First-principles data

HSE06 run on alpha-Al₂O₃ (R3̄c, rhombohedral), defect pair of substitutional Cl on the O site and substitutional F on the O site, charge -1, spin 1/2, about C1 symmetry, nucleus: O with 4 Al at 1.79 to 2.02 Å, 2.67 Å from the atom with the most spin (remark: this charge is never the stable one) finished: isotropic ¹⁷O hyperfine coupling a = -93.8 MHz, axial ¹⁷O hyperfine coupling b (A∥ = a + 2b) = -10.7 MHz, quadrupole coupling eQVzz/h of ¹⁷O = 2.52 MHz, field-gradient asymmetry η = 0.28, net spin on the atom (in its Voronoi cell) = 0.079 electrons, net s spin on the atom (in its PAW sphere) = 0.010 electrons
r2SCAN+rVV10 run on clean Ge(001)-2×1, reaction Si3H8(g) → Si3H7* + H* (dissociative adsorption) at neighbouring atoms of two dimers in one row (bare Ge and bare Ge), 2.56 nm² cell (remark: not checked against measurements) finished: adsorption energy before reaction (negative if bound) = -0.79 eV, reaction energy (from the separated reactants to the product) = -1.81 eV
rev-vdW-DF2 run on Pd_2 on α-cristobalite SiO₂(101) with 4.9 F/nm², most stable structure located, not reacted with the substrate (remark: the same calculation in r2SCAN+rVV10 missed its lab check) finished: energy per atom relative to the bulk metal = 3.02 eV, binding energy per atom against free atoms (positive if bound) = 1.00 eV
r²SCAN run on Mo (Im-3m), Ti-S pair (Ti on Mo's site and S on Mo's site), 108-site supercell, 4.30 Å apart, on lattice sites 4.46 Å apart, sharing 2 host neighbours finished: change in the relaxation volume on pairing = 0.1 Å³, largest displacement of a host atom = 0.04 Å, Bader charge of Ti = 1.22 e, shortest Ti-Mo distance = 2.74 Å, displacement of Ti off the lattice site = 0.01 Å, Bader charge of S = -1.04 e
binary-encounter-Bethe (BEB) theory on G0W0 levels//ωB97X-D3(BJ) run on gaseous BBr3(NHMe2), name: tribromo(dimethylamine)boron (remark: not checked against measurements) finished: total electron-impact ionization cross section at 10 eV = 0.138 Å², total electron-impact ionization cross section at 12 eV = 1.88 Å², total electron-impact ionization cross section at 15 eV = 5.23 Å², total electron-impact ionization cross section at 20 eV = 10.8 Å², total electron-impact ionization cross section at 30 eV = 18.0 Å², total electron-impact ionization cross section at 50 eV = 23.2 Å²
HSE06 run on monoclinic O₂Zr, defect pair of substitutional Cl on the O site and substitutional Ta on the Zr site, charge -1, spin 1/2, on the O site with 3 Zr at a mean 2.09 Å, about C1 symmetry, nucleus: Zr with 6 O at 2.03 to 2.26 Å and 1 Cl at 2.60 Å, 3.64 Å from the atom with the most spin (remark: this charge is never the stable one) finished: net spin on the atom (in its Voronoi cell) = 0.003 electrons, net s spin on the atom (in its PAW sphere) = 0.002 electrons, net d spin on the atom (in its PAW sphere) = 0.001 electrons
HSE06 run on bixbyite In₂O₃, defect pair of substitutional Zn on the In site and substitutional Zn on the In site, charge -1, spin 1/2, on the In site with 6 O at a mean 2.18 Å and the In site with 6 O at a mean 2.19 Å, about C1 symmetry, nucleus: In with 6 O at 2.15 to 2.26 Å, 4.06 Å from the atom with the most spin (remark: this charge is never the stable one; the isotropic part lacks core polarization) finished: isotropic ¹¹⁵In hyperfine coupling a = -44.0 MHz, axial ¹¹⁵In hyperfine coupling b (A∥ = a + 2b) = 0.84 MHz
harmonic transition-state theory on rev-vdW-DF2 run on surface step Ru(acac)2(CO)₂* → Ru(acac)2(CO)* + CO* on a slab of Ru(0001) carrying 23.9 preadsorbed B atoms per nm², 1.59 nm² cell, acac: acetylacetonate (remark: this method missed its lab check on clean surfaces' barriers; the surface itself rearranges; the barrier may be too high, as the path starts above the reactants' lowest state; the saddle has no imaginary mode on a rigid slab; the search may have missed a lower arrangement of the layer; may be too fast, as any rise to the separated fragments isn't counted) finished: log10 of the forward rate constant in s⁻¹ (200 °C) = 1.4, log10 of the forward rate constant in s⁻¹ (300 °C) = 3.5, log10 of the forward rate constant in s⁻¹ (400 °C) = 4.9
binary-encounter-Bethe (BEB) theory on G0W0 levels//ωB97X-D3(BJ) run on gaseous AlBr3(NHMe2), name: tribromo(dimethylamine)aluminium (remark: not checked against measurements) finished: total electron-impact ionization cross section at 12 eV = 1.36 Å², total electron-impact ionization cross section at 15 eV = 4.96 Å², total electron-impact ionization cross section at 20 eV = 10.8 Å², total electron-impact ionization cross section at 30 eV = 18.2 Å², total electron-impact ionization cross section at 50 eV = 23.5 Å², total electron-impact ionization cross section at 70 eV = 24.0 Å²
r2SCAN+rVV10 run on a shorted capacitor of polar (Pca21) ZrO2 (001) between W(110) electrodes, 8 cation planes thick, bcc W strained to fit the film, abrupt single-domain model, polarization counted from cubic fluorite, with 1/2 O added and 1/2 H added for each outermost cation at its top interface, polarized away from the top interface, planes counted from the interface that the polarization points away from (remark: not checked against measurements) finished: mean cation Bader charge in cation plane 1 = 2.63 e, mean cation Bader charge in cation plane 2 = 2.68 e, mean cation Bader charge in cation plane 3 = 2.68 e, mean cation Bader charge in cation plane 4 = 2.68 e, mean cation Bader charge in cation plane 5 = 2.68 e, mean cation Bader charge in cation plane 6 = 2.68 e
transition-state theory on r2SCAN+rVV10 run on β-Si₃N₄(0001) with a mixed termination of 6.0 NH and 6.0 F per nm², etch step (*N)2(*NH)SiF + FNO(g) → (*N)2SiF2 + *NH(NO) (FNO breaking the Si-N back bond (to *NH)), 1.50 nm² surface cell (remark: this method missed its lab check on barriers; a lower path may exist) finished: log10 of the rate of crossing the barrier in s⁻¹ (from the gas at 1 Torr, per free site, 25 °C) = -14.6, log10 of the rate of crossing the barrier in s⁻¹ (from the gas at 1 Torr, per free site, 250 °C) = -8.2, log10 of the rate of crossing the barrier in s⁻¹ (from the gas at 1 Torr, per free site, 600 °C) = -4.7, log10 of the rate constant of crossing the barrier in s⁻¹ (from the adsorbed state, 25 °C) = -10.1, log10 of the rate constant of crossing the barrier in s⁻¹ (from the adsorbed state, 250 °C) = -1.4, log10 of the rate constant of crossing the barrier in s⁻¹ (from the adsorbed state, 600 °C) = 3.2
HSE06 run on zinc-blende BP (F-43m), Ba on B's site (remark: unreliable, as a larger cell changes the relaxation energy greatly; not checked against measurements) finished: relaxation energy (hole capture at charge -1) = 0.16 eV, mean phonon energy (hole capture at charge -1) = 52 meV
HSE06 run on rutile TiO2 (P42/mnm), Fe on Ti's site, charge -1, spin 5/2, about D2h symmetry, nucleus: O with 2 Ti at 1.90 to 1.91 Å and 1 Fe at 2.02 Å, 2.02 Å from the atom with the most spin, mean of 2 alike finished: isotropic ¹⁷O hyperfine coupling a = -12.0 MHz, axial ¹⁷O hyperfine coupling b (A∥ = a + 2b) = -1.74 MHz, quadrupole coupling eQVzz/h of ¹⁷O = -2.04 MHz, field-gradient asymmetry η = 0.74, net spin on the atom (in its Voronoi cell) = 0.074 electrons, net s spin on the atom (in its PAW sphere) = 0.007 electrons
HSE06//r2SCAN+rVV10 run on hydroxylated bixbyite Y2O3(111), with 3.1 bridging OH per nm², after adsorbing 3.1 HCl per nm², reaction HCl(g) → HCl(surface, split or whole), 1.94 nm² cell (remark: not checked against measurements; a rebuilt layer, which a real surface needn't reach) finished: mean reaction energy (from zero up to this coverage) = -2.13 eV, mean reaction energy (from 2.1 per nm² up to this coverage) = -1.83 eV
PBEsol on r2SCAN geometries run on In-for-Nb substitution in amorphous NbN, averaged over the different sites (remark: not checked against measurements; a learned potential made the glass; some hops end in hardly any well; sites were chosen for an easy hop of the host's atom) finished: barrier to hop into a neighbouring Nb vacancy = 0.51 eV
RPBE ΔSCF on r2SCAN+rVV10 geometries run on Ir(111) surface with a 1/4 ML (2×2) oxygen overlayer in fcc hollow sites, Cl atom (bonded to In) of intact adsorbed InCl3, 0.98 nm⁻² coverage (remark: its lab check passed, but had no case like this; partly dissociated, with a bond stretched by over 18%) finished: core-level Cl 2p3/2 binding energy (from the Fermi level, calibrated to one measured line) = 197.83 eV
r2SCAN+rVV10 run on O vacancy near where SiO₂ meets the (112̄0) face of 4H-SiC, 1.2 Å into the amorphous SiO2 from interface 1, total charge 0, reaction: Si-Si + H2 → Si-H + H-Si (remark: one path at one site in one model; not checked against measurements) finished: forward barrier = 1.55 eV, reverse barrier = 2.22 eV, reaction energy (final less initial state) = -0.67 eV
ωB97M-V/SMD//B3LYP-D4 run on aqueous oxidation of the Si-H bond of SiH(SiH₃)₂-H (a cluster model of silicon) by H₂O₂ with HF, concerted oxidation pathway, 3 extra explicit waters, 1 mol L⁻¹ pre-associated etchant (remark: this method missed its lab check) finished: electronic energy of the transition state relative to the separated reactants (Si-O forms, H-O forms, Si-H breaks, O-O breaks and 4 H transfers) = 98.7 kJ/mol
RPBE on rescaled rev-vdW-DF2 geometries run on outward diffusion of C at the ferromagnetic Ni(111) surface, 2.1 C atoms/nm², from its most stable site up to 2.15 Å deep to that on the surface (remark: the same calculation in rev-vdW-DF2 missed its lab check) finished: overall barrier (without zero-point energy) = 1.14 eV
r²SCAN run on Pd at the Σ11 (332)[1-10] symmetric tilt grain boundary in fcc Cu, substituting for Cu 3.6 Å from the boundary plane, one solute atom per 1.20 nm² (remark: this method missed its lab check) finished: segregation energy from a substitutional site in bulk Cu (negative if bound) = -0.12 eV
r2SCAN+rVV10 run on a-InGaZnO₄ with 6.9 OH/nm², etch step *Zn + *OH + HI(g) → *Zn-I + H2O(g) (HI turning OH into H2O, with its I going to Zn), 1.16 nm² surface cell (remark: not checked against measurements; a higher saddle may lie on the way; no saddle was found; one patch of a glass that a learned potential made; the barrier from the intact adsorbed state is unknown; the surface is metastable, as it has a lower form) finished: overall barrier (largest rise from any state to a later one, desorption included) = 0.29 eV
PBEsol on HSE06 geometries run on m-HfO₂, defect pair of substitutional Ca on the Hf site and substitutional N on the O site, charge +2, spin 1/2, on the O site with 3 Hf at a mean 2.08 Å, about C1 symmetry, nucleus: O with 3 Hf at 2.05 to 2.12 Å, 2.59 Å from the atom with the most spin finished: isotropic ¹⁷O hyperfine coupling a = -3.85 MHz, axial ¹⁷O hyperfine coupling b (A∥ = a + 2b) = -4.66 MHz, quadrupole coupling eQVzz/h of ¹⁷O = -0.78 MHz, net spin on the atom (in its Voronoi cell) = 0.028 electrons
G0W0@ωB97X-D3(BJ)//ωB97X-D3(BJ) run on gaseous SiMe3(hfac), name: (hexafluoroacetylacetonato)trimethylsilane finished: binding energy of occupied level 7 (counted from the highest, with levels of like energy grouped) = 14.2 eV, binding energy of occupied level 8 (counted from the highest, with levels of like energy grouped) = 14.3 eV, binding energy of occupied level 9 (counted from the highest, with levels of like energy grouped) = 14.6 eV, binding energy of occupied level 10 (counted from the highest, with levels of like energy grouped) = 14.9 eV, binding energy of occupied level 11 (counted from the highest, with levels of like energy grouped) = 15.1 eV, binding energy of occupied level 12 (counted from the highest, with levels of like energy grouped) = 15.4 eV
RPBE on rescaled r2SCAN geometries run on orthorhombic CMo₂ (Pbcn, orthorhombic), bound N–vacancy pair, with the vacancy on the C site, (remark: not checked against measurements; the lowest interstitial has a host atom off its site, which may take a high barrier to reach; in the undisturbed crystal it would dissolve less, bind to vacancies more strongly and perhaps move faster) finished: log10 of the vacancies per host atom needed to trap half of the N (100 °C) = -27.0, log10 of the vacancies per host atom needed to trap half of the N (400 °C) = -15.0, log10 of the vacancies per host atom needed to trap half of the N (800 °C) = -9.4